Within TASK, an S vacancy with 2 H atoms added near the interface between amorphous HfO2 and monolayer WS2 (located in the single layer of WS2, 1.5 Å off interface #1) (remark: one site in one model; one charge is only metastable; the same calculation in HSE06 missed its lab check) is found to have a trap level Et(-1/-2) measured from EV of the WS2 monolayer of 2.29 eV.